Computed values

r2SCAN run on MgPt2Au (space group P4/mmm) finished: R at λ = 450 nm = 62 %, R at λ = 550 nm = 57 %, R at λ = 633 nm = 61 %, R at λ = 650 nm = 61 %
r2SCAN run on Y2InC (space group R-3m, rhombohedral) finished: R at λ = 450 nm = 39 %, R at λ = 550 nm = 45 %, R at λ = 633 nm = 46 %, R at λ = 650 nm = 47 %